{"compound": "a single W adatom on one layer of pseudomorphic Ir on Cu(111)", "method": "r2SCAN+rVV10", "remark": "the adatom is metastable, as it's lower once it enters or rearranges the surface; the adatom is partly embedded, or the surface buckles under it; the added element's arrangement is assumed", "d(ad–Ir), shortest, most stable site [Å]": 2.35, "height above the topmost atom of the clean surface at the most stable adsorption site [Å]": 1.84, "net atomic charge from Bader analysis at the most stable site [e]": 0.96, "Hirshfeld spin moment (absolute value) of the adsorbed atom at its global-minimum adsorption site [μB]": 0.00}
{"compound": "isolated Pt adatom on Ir(111) under 1.5% biaxial tensile strain", "method": "r2SCAN+rVV10", "d_min(adatom–Ir) at the saddle point of the lowest-energy hopping path [Å]": 2.48, "height h at the TS of the most favorable hop, above the top atom of the clean surface [Å]": 2.01, "Bader charge at the saddle point for the most favorable hop [e]": -0.16, "magnitude of the Hirshfeld atomic spin population N↑ − N↓ of the adatom at the easiest hop's saddle point [μB]": 0.00}